[ωB97M-V/SMD//B3LYP-D4] the aqueous cleavage of the In-N bond of In(NH2)2(NH3)-NHIn(NH2)2(NH3) (a cluster model of InN) by F⁻, 3 further explicit waters, etchant at 1 mol/L, a path on which the metal first binds the new group (remark: this method missed its lab check; the metal has fewer neighbors than in many solids, so may react far more easily than its film; the metal may hold too few waters; ωB97M-V's barriers on metals are below measured ones; forms with a further bridge, which can be much lower, were left out): electronic part (gas phase) of the Gibbs activation barrier at 25 °C = 128.7 kJ mol⁻¹, continuum solvation correction ΔΔG_solv to the free-energy barrier at 25 °C = -74.4 kJ mol⁻¹, contribution of the zero-point energy change to the free energy of activation at 25 °C = -7.7 kJ mol⁻¹, thermal enthalpy contribution to the Gibbs free energy of activation at 25 °C = 2.4 kJ mol⁻¹, activation entropy term −TΔS‡ at 25 °C = -5.8 kJ mol⁻¹
[ωB97M-V/SMD//B3LYP-D4] the aqueous cleavage of the Si-As bond of SiH2(OH)-AsH2 (a cluster model of arsenic-doped silicon) by water (helped by H3PO4), 3 further explicit waters, etchant at 1 mol/L, direct path with no adduct (remark: this method missed its lab check): electronic part (gas phase) of the Gibbs activation barrier at 25 °C = 8.5 kJ mol⁻¹, continuum solvation correction ΔΔG_solv to the free-energy barrier at 25 °C = 24.8 kJ mol⁻¹, contribution of the zero-point energy change to the free energy of activation at 25 °C = -3.9 kJ mol⁻¹, thermal enthalpy contribution to the Gibbs free energy of activation at 25 °C = -1.6 kJ mol⁻¹, activation entropy term −TΔS‡ at 25 °C = 55.5 kJ mol⁻¹
[ωB97M-V/SMD//B3LYP-D4] reaction in which H₃PO₄ cleaves the Ge–N bond of GeF₃-NH₂, a model fragment of an oxidised germanium nitride surface, in an aqueous medium, 3 further explicit waters, etchant at 1 mol/L, associative path (remark: this method missed its lab check): electronic part (gas phase) of the Gibbs activation barrier at 25 °C = 89.2 kJ mol⁻¹, continuum solvation correction ΔΔG_solv to the free-energy barrier at 25 °C = 5.5 kJ mol⁻¹, contribution of the zero-point energy change to the free energy of activation at 25 °C = -5.1 kJ mol⁻¹, thermal enthalpy contribution to the Gibbs free energy of activation at 25 °C = -1.3 kJ mol⁻¹, activation entropy term −TΔS‡ at 25 °C = 2.5 kJ mol⁻¹
[ωB97M-V/SMD//B3LYP-D4] NH₃-mediated Si–Ge bond hydrolysis in SiH₃–GeH₃ (SiGe cluster model) in water, 3 further explicit waters, etchant at 1 mol/L, direct path with no adduct (remark: this method missed its lab check; ωB97M-V's barriers for Ge and SiGe are far above those from measured etch rates): electronic part (gas phase) of the Gibbs activation barrier at 25 °C = 38.1 kJ mol⁻¹, continuum solvation correction ΔΔG_solv to the free-energy barrier at 25 °C = -1.0 kJ mol⁻¹, contribution of the zero-point energy change to the free energy of activation at 25 °C = -7.2 kJ mol⁻¹, thermal enthalpy contribution to the Gibbs free energy of activation at 25 °C = 4.2 kJ mol⁻¹, activation entropy term −TΔS‡ at 25 °C = 37.5 kJ mol⁻¹
[ωB97M-V/SMD//B3LYP-D4] the aqueous cleavage of the Ga-O bond of Ga(OH)2(H2O)-OGa(OH)2(H2O) (a cluster model of Ga2O3) by HO2⁻ (keeping its O-O bond), 3 further explicit waters, etchant at 1 mol/L, a path on which the metal first binds the new group (remark: this method missed its lab check; the metal has fewer neighbors than in many solids, so may react far more easily than its film; the metal may hold too few waters; ωB97M-V's barriers on metals are below measured ones; forms with a further bridge, which can be much lower, were left out): electronic part (gas phase) of the Gibbs activation barrier at 25 °C = 32.6 kJ mol⁻¹, continuum solvation correction ΔΔG_solv to the free-energy barrier at 25 °C = 7.6 kJ mol⁻¹, contribution of the zero-point energy change to the free energy of activation at 25 °C = -5.0 kJ mol⁻¹, thermal enthalpy contribution to the Gibbs free energy of activation at 25 °C = -0.3 kJ mol⁻¹, activation entropy term −TΔS‡ at 25 °C = 0.3 kJ mol⁻¹